DFT results

formula, symmetry, expt., theory, result
monoclinic KNaAg₄S₃, Cm, -, r2SCAN, density 5.018 g/cm³; mean distance to the nearest neighbour 2.630 Å; lattice constant a 16.95 Å; lattice constant b 4.228 Å; lattice constant c 11.45 Å; β of the conventional cell 107.8 °
Au2P3TeI2, Pm, -, PBEsol, density 7.174 g/cm³; mean distance to the nearest neighbour 2.544 Å; lattice constant a 4.297 Å; lattice constant b 3.780 Å; lattice constant c 12.43 Å; β of the conventional cell 95.40 °
monoclinic SnPbGe₂, Pm, -, r2SCAN, density 6.494 g/cm³; mean distance to the nearest neighbour 2.619 Å; lattice constant a 7.226 Å; lattice constant b 4.321 Å; lattice constant c 7.719 Å; β of the conventional cell 90.12 °
HfTaTi2Ge4Si4, C222, -, PBEsol, density 7.796 g/cm³; mean distance to the nearest neighbour 2.584 Å; lattice constant a 8.477 Å; lattice constant b 8.717 Å; lattice constant c 4.947 Å; mean distance from Hf to its 10 nearest neighbours 2.770 Å
cubic Ca₆Ge₂SO, Fm3̄m, -, PBE, density 2.905 g/cm³; mean distance to the nearest neighbour 2.624 Å; lattice constant a 9.973 Å; mean distance from O to its 6 nearest neighbours 2.365 Å; mean distance from S to its 6 nearest neighbours 2.621 Å
tetragonal CsKSn₄Cl₁₀, I422, -, r2SCAN, density 3.453 g/cm³; mean distance to the nearest neighbour 2.735 Å; lattice constant a 8.095 Å; lattice constant c 14.70 Å; mean distance from K to its 10 nearest neighbours 3.482 Å; mean distance from Cs to its 10 nearest neighbours 3.582 Å
cubic TaTi₃, Fm3̄m, -, PBE, density 7.734 g/cm³; mean distance to the nearest neighbour 2.829 Å; lattice constant a 6.532 Å; mean distance from Ta to its 8 nearest neighbours 2.829 Å; mean distance from Ti to its 8 nearest neighbours 2.829 Å
monoclinic Mg₄ZnCdO₆, Pm, -, PBEsol, density 5.106 g/cm³; mean distance to the nearest neighbour 2.116 Å; lattice constant a 5.288 Å; lattice constant b 3.046 Å; lattice constant c 7.491 Å; β of the conventional cell 90.17 °
monoclinic GaSc₃B₂N₆, Cm, -, PBE, density 3.701 g/cm³; mean distance to the nearest neighbour 1.767 Å; lattice constant a 11.19 Å; lattice constant b 3.061 Å; lattice constant c 8.248 Å; β of the conventional cell 99.76 °
monoclinic Sc₂Al₂SiO₈, C2/m, -, PBEsol, density 3.785 g/cm³; mean distance to the nearest neighbour 1.851 Å; lattice constant a 11.38 Å; lattice constant b 2.895 Å; lattice constant c 9.596 Å; β of the conventional cell 123.6 °
orthorhombic MgTiB₄, Immm, -, PBE, density 3.540 g/cm³; mean distance to the nearest neighbour 1.976 Å; lattice constant a 3.046 Å; lattice constant b 5.281 Å; lattice constant c 6.730 Å; mean distance from Mg to its 12 nearest neighbours 2.442 Å
ScIn2Cu3O6, C2/m, -, PBEsol, density 5.806 g/cm³; mean distance to the nearest neighbour 1.907 Å; lattice constant a 5.685 Å; lattice constant b 9.847 Å; lattice constant c 6.037 Å; β of the conventional cell 108.2 °
triclinic HfZrW₂O₁₀, P1, -, LDA, density 7.968 g/cm³; mean distance to the nearest neighbour 1.857 Å; lattice constant a 4.812 Å; lattice constant b 5.530 Å; lattice constant c 6.953 Å; mean distance from Zr to its 6 nearest neighbours 2.109 Å
triclinic Mg₂Zn₂Si₄P₃N₅, P1, -, PBE, density 3.405 g/cm³; mean distance to the nearest neighbour 1.945 Å; lattice constant a 5.359 Å; lattice constant b 5.997 Å; lattice constant c 6.901 Å; mean distance from N to its 2 nearest neighbours 1.769 Å
cubic ordered Sr₀.₇₅Ca₀.₂₅, Pm3̄m, -, PBE, density 2.445 g/cm³; mean distance to the nearest neighbour 4.175 Å; lattice constant a 5.904 Å; mean distance from Ca to its 12 nearest neighbours 4.175 Å; mean distance from Sr to its 12 nearest neighbours 4.175 Å
trigonal ordered Ge₀.₂₅Si₀.₇₅C, P3m1, -, PBE, density 3.807 g/cm³; mean distance to the nearest neighbour 1.838 Å; lattice constant a 3.132 Å; lattice constant c 10.52 Å; mean distance from Ge to its 4 nearest neighbours 2.075 Å; mean distance from C to its 4 nearest neighbours 1.886 Å
monoclinic Pb₆Te₂SeS₃, C2/m, -, PBEsol, density 8.102 g/cm³; mean distance to the nearest neighbour 2.998 Å; lattice constant a 7.488 Å; lattice constant b 12.99 Å; lattice constant c 7.486 Å; β of the conventional cell 109.6 °
tetragonal Pt₁₂GaGeSn₂, I4/mmm, -, PBE, density 17.55 g/cm³; mean distance to the nearest neighbour 2.796 Å; lattice constant a 5.676 Å; lattice constant c 15.98 Å; mean distance from Ga to its 12 nearest neighbours 2.799 Å; mean distance from Ge to its 12 nearest neighbours 2.807 Å
tetragonal Pt₁₀Cd₂AsP, I4/mmm, -, PBE, density 16.46 g/cm³; mean distance to the nearest neighbour 2.572 Å; lattice constant a 5.666 Å; lattice constant c 14.34 Å; mean distance from As to its 8 nearest neighbours 2.516 Å; mean distance from P to its 8 nearest neighbours 2.462 Å
trigonal Cs₃SnPb₂I₉, P3̄m1, -, r2SCAN, density 4.594 g/cm³; mean distance to the nearest neighbour 3.397 Å; lattice constant a 8.908 Å; lattice constant c 10.91 Å; mean distance from Sn to its 6 nearest neighbours 3.111 Å; mean distance from Pb to its 6 nearest neighbours 3.169 Å
SeS3, Cmc21, SeS3 (phase not stated): density = 2.44 g/cm³, PBE+D3(BJ), density 3.441 g/cm³; mean distance to the nearest neighbour 2.149 Å; lattice constant a 5.053 Å; lattice constant b 8.317 Å; lattice constant c 8.046 Å; mean distance from Se to its nearest neighbour 2.231 Å
FeNi5Ga2N2, I4/mmm, -, PBE, density 7.892 g/cm³; mean distance to the nearest neighbour 2.048 Å; lattice constant a 5.376 Å; lattice constant c 7.524 Å; mean distance from Fe to its 2 nearest neighbours 1.881 Å; mean distance from Ni to its 2 nearest neighbours 1.897 Å
ScInGa2O6, R3, -, PBEsol, density 6.071 g/cm³; mean distance to the nearest neighbour 1.968 Å; lattice constant a 5.214 Å; lattice constant c 13.78 Å; mean distance from Sc to its 6 nearest neighbours 2.114 Å; mean distance from In to its 6 nearest neighbours 2.179 Å
Ta4Co8AlAg3, I4/mmm, -, PBE, density 11.85 g/cm³; mean distance to the nearest neighbour 2.540 Å; lattice constant a 8.163 Å; lattice constant c 6.500 Å; mean distance from Ag to its 12 nearest neighbours 2.721 Å; mean distance from Al to its 12 nearest neighbours 2.645 Å
tetragonal Nb₄C₅, I4/m, -, PBE, density 6.556 g/cm³; mean distance to the nearest neighbour 2.162 Å; lattice constant a 7.050 Å; lattice constant c 4.400 Å; mean distance from C to its 4 nearest neighbours 2.200 Å
cubic ordered AlAs₀.₂₅P₀.₇₅, P4̄3m, -, PBEsol, density 2.724 g/cm³; mean distance to the nearest neighbour 2.383 Å; lattice constant a 5.519 Å; mean distance from As to its 4 nearest neighbours 2.432 Å; mean distance from P to its 4 nearest neighbours 2.376 Å
trigonal ordered PtS₀.₅Te₁.₅, P3m1, -, PBE+D3(BJ), density 10.14 g/cm³; mean distance to the nearest neighbour 2.625 Å; lattice constant a 3.950 Å; lattice constant c 9.754 Å; mean distance from Te to its 3 nearest neighbours 2.666 Å
tetragonal Zr₂CN, P4/mmm, -, PBE, density 6.882 g/cm³; mean distance to the nearest neighbour 2.323 Å; mean distance from N to its 6 nearest neighbours 2.325 Å; mean distance from C to its 6 nearest neighbours 2.325 Å
Pt6CoIrSi8, Cm, -, r2SCAN, density 11.78 g/cm³; mean distance to the nearest neighbour 2.377 Å; lattice constant a 10.94 Å; lattice constant b 7.123 Å; lattice constant c 5.955 Å; β of the conventional cell 90.12 °
InGa2Al2AsSb4, C2, -, r2SCAN, density 4.999 g/cm³; mean distance to the nearest neighbour 2.628 Å; lattice constant a 6.152 Å; lattice constant b 30.55 Å; lattice constant c 6.151 Å; β of the conventional cell 90.11 °
NiCu2Au, P2/m, -, LDA, density 12.98 g/cm³; mean distance to the nearest neighbour 2.549 Å; lattice constant a 4.390 Å; lattice constant b 2.665 Å; lattice constant c 8.535 Å; β of the conventional cell 101.4 °
trigonal Na₃Ta₂SbO₉, P3̄m1, -, LDA, density 6.435 g/cm³; mean distance to the nearest neighbour 2.114 Å; lattice constant a 5.534 Å; lattice constant c 6.778 Å; mean distance from Ta to its 6 nearest neighbours 1.958 Å; mean distance from Sb to its 6 nearest neighbours 1.953 Å